With DFT-LDA, we obtain for NiCu2Ag2 (space group Cm) (remark: doubtful: it includes the strain energy of another functional's geometry) a mixing energy relative to NiCu4 and NiAg4 in the I4/m structure of 70.83 meV/atom.

Experiment gives TiAl3 (phase not stated) a band gap of 0 eV (metallic, no gap). With PBEsol+DMFT, we obtain for TiAl3 (space group P4/mmm) a calculated E_g of 0.00 eV.

Calculations on ordered Sn0.5Ge0.5Si4C (space group #8) with PET-OMAD-S (machine-learned potential) yield a frequency of the highest optical mode at Γ in the computed cell of 720.1 cm^-1 and a mixing energy relative to GeSi4C and SnSi4C in the P3m1 structure of 7.691 meV/atom.

Calculations on Ti3N (space group Cmmm) (on the lattice of Ti3O) with DFT (PBEsol) yield a density of electronic states g(E) within roughly 0.2 eV on either side of the Fermi level of 0.652 states/eV per atom, an average Fermi velocity of 2.798 10⁵ m/s, a ħω_p (directional average) of 3.654 eV and a directionally averaged resistivity–mean free path product of 13.75 10⁻¹⁶ Ω m².